| Compound | Symmetry | System | Theory | Remark | Effective mass of electrons [m₀] |
|---|---|---|---|---|---|
| rhombohedral Mg3 O7 Zn4 | R3m | R3m order with 29% unlike pairs | PBE+D3 | - | 0.24 |
| monoclinic CdSnO3 (cadmium metastannate) | C2/m | - | SCAN | - | 0.17 |
| rhombohedral MnCl3 (manganic chloride) | R3 | - | rVV10 | doubtful: the gap is so narrow that the bands may be inverted | 1.88 |
| trigonal La1 Li1 O9 Sn3 Sr1 | P3m1 | - | GGA-PBEsol | - | 0.18 |
| Ruddlesden-Popper Sr2SnO4 | I4/mmm | +2.4% biaxial strain in the (100) plane | GGA-PBE | - | 0.33 |
| Ti3SiO8 | C2/m | on the lattice of Ge3SiO8 | r2SCAN meta-GGA | - | 0.87 |
| tetragonal Br5 Cs3 Zn1 | I4/mcm | -3% biaxial strain in the (001) plane | GGA-PBEsol | - | 0.37 |
| tetragonal Al1 Nb1 O8 Si2 | I-4m2 | - | GGA-PBE | - | 1.54 |
| palmierite-type Sr3P2O8 | - | - | LAK | - | 0.46 |
| orthorhombic plumbous fluoride | - | - | GGA-PBEsol | - | 0.87 |
| Al5InGa2Sb2As6 | Pm | -2% uniaxial strain along [010] | GGA-PBEsol | - | 0.07 |
| cubic Cs2 F6 Rb1 Y1 | Fm-3m | - | rev-vdW-DF2 | - | 0.46 |